Computed values

1. hexagonal Bi$_2$O$_9$Si$_3$ [P6$_3$/m]: HSE06 static permittivity 8.9
2. hexagonal OsSb [P6$_3$/mmc]: r2SCAN density 13.09 g/cm³, energy above competing phases 354 meV/atom, cohesive energy 5.02 eV/atom, states at Fermi level 0.50 per eV per atom